HSEsol predicts that MgYAuAg (space group F-43m) has a computed energy band gap of 0.00 eV.
In experiments on LiAlO2 (phase not stated), the formation enthalpy is -1188.7 kJ/mol (298 K). TM gives LiAlO2 (space group R-3m) (remark: doubtful: it includes the strain energy of another functional's geometry) an enthalpy of formation of -2.58 eV atom⁻¹.